DFT results

clean Si(100)-p(2×2) surface with asymmetric dimers, C atom (bonded to O and Co, and to Si of the surface) of intact adsorbed Co(CO)3(NO), surface coverage 0.85 nm⁻² | r2SCAN ΔSCF on r2SCAN+rVV10 geometries (remark: not checked against measurements; less sure, as electrons probably drifted into a level that the hole pulls down) | core-level C 1s binding-energy shift (relative to C bonded to O and Co in gaseous Co(CO)3(NO)): -2.70 eV | final-state (screening) part of the C 1s shift (relative to C bonded to O and Co in gaseous Co(CO)3(NO)): -2.75 eV
rock-salt mercuric telluride, relaxed using the r2SCAN functional | r2SCAN + SOC + Boltzmann transport with a constant mean free path (remark: not checked against measurements; without dispersion, so weakly bound layers or chains may lie too far apart; the lattice has imaginary phonons at 295 K in one or more functionals) | transverse orbital magnetoresistance Δρ/ρ (averaged over three axes, with field times mean free path at 100 T nm): 0.76 % | transverse orbital magnetoresistance Δρ/ρ (averaged over three axes, with field times mean free path at 1000 T nm): 36 % | longitudinal orbital magnetoresistance Δρ/ρ (averaged over three axes, with field times mean free path at 100 T nm): 0.082 % | longitudinal orbital magnetoresistance Δρ/ρ (averaged over three axes, with field times mean free path at 1000 T nm): 2.9 %
Ga2S3 monolayer (α-In2Se3 prototype), at -4% biaxial strain, uniform polarization reversal at fixed lattice, starting with the fourfold metal below and sixfold above, s is the path length over all atoms | r2SCAN+rVV10 (remark: not checked against measurements) | energy relative to the start at s = 0.29 Å: 6.8 meV per 5-atom cell | energy relative to the start at s = 0.59 Å: 24.4 meV per 5-atom cell | energy relative to the start at s = 0.9 Å: 48.2 meV per 5-atom cell | energy relative to the start at s = 1.22 Å: 72.4 meV per 5-atom cell | energy relative to the start at s = 1.55 Å: 91.0 meV per 5-atom cell | energy relative to the start at s = 1.85 Å: 106.8 meV per 5-atom cell
the reaction Al(CH3CH(CH2)CH3)3Cl* + CoCl* → Al(CH3CH(CH2)CH3)2Cl* + Co(CH3CH(CH2)CH3)Cl* on Al/Co-terminated CoAl(110) | r2SCAN+rVV10//rev-vdW-DF2 (remark: this method puts whole depositions too far uphill; the energy of spin polarization is rev-vdW-DF2's; the program warned about an electronic state; the slab's lower magnetic state isn't used) | reaction energy (each species adsorbed separately): -1.00 eV